DFT results

Q: What does evGW0@r2SCAN give for rhombohedral KMg$_4$Sb$_3$ (R-3m) (+3% biaxial strain in the (0001) plane, other dimensions held)?
A: The computed smallest direct gap is 1.506 eV.

Q: What does DFT (r2SCAN) give for BiCuOTe (P4/nmm) (remark: without LO-TO splitting)?
A: The highest zone-center phonon frequency is 378 cm⁻¹.